First-principles data

2×1-reconstructed (100) face of silicon with one hydrogen atom chemisorbed on every dimer atom, band of the bend of SiH bonded to three Si (2 modes per cell) at the reacting site after the step Si-H* + MoO2Cl2 → Si-MoO2Cl* + HCl, 1.2 nm² cell / rev-vdW-DF2 (remark: not checked against measurements; the product may have lower forms) / IR band intensity per simulation cell (electric field along the surface normal) 0.2 km/mol
(0001)-oriented β-Si3N4 with 6.0 NH2 and 6.0 NH surface species per nm², band of the symmetric N-H stretch of weakly hydrogen-bonded NH2 bonded to Hf and Si (one mode per cell) at the reacting site before the step N-HfCl3* + NH3 → N-HfCl2(NH2)* + HCl (earlier: HfCl4 binds at N-H and loses Cl as HCl), 1.5 nm² cell / rev-vdW-DF2 (remark: not checked against measurements) / IR band intensity per simulation cell (electric field along the surface normal) 0.1 km/mol
α-cristobalite SiO2(101) with a single-silanol density of 4.9 nm⁻², band of the symmetric Si-H stretch of SiH2 bonded to I and O (one mode per cell) at the reacting site after the step O-H* + SiH2I2 → O-SiH2I* + HI, 1.6 nm² cell / PBEsol (remark: not checked against measurements; the product may have lower forms; rough, from few k-points) / infrared intensity per cell, sum of the two in-plane polarizations 50 km/mol
hydroxylated monoclinic HfO2(-111) slab carrying 2.3 bridging and 2.3 terminal OH groups per square nanometer, band of the symmetric C-H stretch of CH3 bonded to C (one mode per cell) at the reacting site after the step OH* + EtSH → SEt* + H2O, 1.3 nm² cell / r2SCAN+rVV10 (remark: not checked against measurements; the product may have lower forms) / IR band intensity per simulation cell (electric field along the surface normal) 1.7 km/mol
Ge(100)-(2×1), with one H on each dimer atom, band of the skeletal bend at N bonded to two C and Hf (mixed with the skeletal bend at Hf bonded to Ge and three N; torsion of CH3 bonded to N; one mode per cell) at the reacting site after the step Ge-H* + Hf(NMe2)4 → Ge-Hf(NMe2)3* + HNMe2, 1.3 nm² cell / PBEsol (remark: not checked against measurements; the product may have lower forms) / IR band intensity per simulation cell (electric field along the surface normal) 1.3 km/mol
hydroxylated α-Al2O3(0001), with 15.3 bridging OH per nm², band of the O-H stretch of hydrogen-bonded OH bonded to two Al (the lower in wavenumber of 2 such; one mode per cell) at the reacting site after the step O-H* + O-MoF5* → (O)2MoF4* + HF (earlier: MoF6 binds at O-H and loses F as HF), 1.4 nm² cell / rev-vdW-DF2 (remark: not checked against measurements; the product may have lower forms) / IR band intensity per simulation cell (electric field along the surface normal) 47 km/mol
AlN(10-10), with one NH2 on each top Al and one H on each top N, band of the Al-N stretch of NH2 bonded to Al (mixed with the motion of the slab's own bonds; 2 modes per cell) at the reacting site before the step N-H* + SiMe3(NMe2) → N-SiMe3* + HNMe2, 0.9 nm² cell / PBEsol (remark: not checked against measurements) / IR band intensity per simulation cell (electric field along the surface normal) 39 km/mol